{"formula": "MoO2(311) surface", "sg": "Fm-3m, #225", "case": "slab thickness = 8.9 Å", "xc": "TASK", "valence band maximum below the vacuum level [eV]": 4.50}
{"formula": "ScNbCo2Sb2", "sg": "Pmn2_1, #31", "xc": "HSEsol", "theoretical minimum direct energy gap [eV]": 1.294}
{"formula": "Ir2AuSi2", "sg": "I4/mmm, #139", "xc": "DFT (PBEsol)", "remark": "without LO-TO splitting", "ω_max(Γ) [cm⁻¹]": 457}
{"formula": "CsLiTeCl6", "sg": "P312, #149", "xc": "AM05", "formation energy per atom [eV atom⁻¹]": -1.20}
{"formula": "LuAlLa6O2", "sg": "Pmma", "xc": "DFT (PBEsol)", "mean density of states in a window of roughly ±0.4 eV centred on E_F [states/eV per atom]": 0.882}
{"formula": "Mg7Sb", "sg": "P-6m2, #187", "case": "neutral magnesium vacancy (site 1 of 3), 48-atom simulation cell, Mg-rich chemical potentials", "xc": "HSE06 hybrid DFT", "remark": "doubtful: it includes the strain energy of another functional's geometry", "formation energy E_f [eV]": 0.90}
{"formula": "Zn2SnAs3", "sg": "Cc", "case": "(010) surface, 18.3 Å film", "xc": "DFT (PBEsol)", "γ_surf [J m⁻²]": 0.70}
{"formula": "K4Sr3CdBi4", "sg": "I-42m", "xc": "DFT (PBEsol)", "m_e* [m₀]": 0.11}
{"formula": "BaGa(100) surface", "sg": "I4/mmm, #139", "case": "slab thickness = 11.0 Å", "xc": "SevenNet-0 (machine-learned potential)", "γ_surf [J m⁻²]": 0.37}
{"formula": "BaMgAsF", "sg": "P4/nmm, #129", "xc": "DFT (PBEsol)", "formation energy per atom [eV atom⁻¹]": -2.09}
{"formula": "La2Pt4Zn3Al", "sg": "P-4m2", "case": "neutral La-on-Pt antisite (site 2 of 3), 30-atom cell", "xc": "r2SCAN meta-GGA", "average outward breathing displacement of the defect's nearest neighbours [Å]": 0.270, "maximum host-atom displacement [Å]": 0.330}
{"formula": "Pd2Co3NiSn8", "sg": "P1", "xc": "MACE-MPA-0 (machine-learned potential)", "mean atomic volume [Å^3/atom]": 19.0}
{"formula": "Hf3AlCN", "sg": "P-3m1, #164", "case": "neutral hafnium vacancy (next to 6 C), pure-element reservoirs, 48-atom supercell", "xc": "HSE06 hybrid DFT", "remark": "doubtful: it includes the strain energy of another functional's geometry", "formation energy E_f [eV]": 8.13}
{"formula": "CuSiO3", "sg": "Pmma", "case": "Sn substituting for Si, 25% Sn", "xc": "PBEsol+DMFT", "remark": "not the ground state", "maximum long-time d-shell magnetic moment in the paramagnetic phase [μ_B]": 0.860, "largest instantaneous d-shell magnetic moment [μ_B]": 0.939}
{"formula": "CrCuAl(100) surface", "sg": "P4/nmm, #129", "case": "slab thickness = 8.8 Å", "xc": "HSE06 hybrid DFT", "work function [eV]": 3.85}
{"formula": "Au5Ag4", "sg": "I4/mmm, #139", "xc": "r2SCAN+D4", "formation energy per atom [eV atom⁻¹]": -0.07}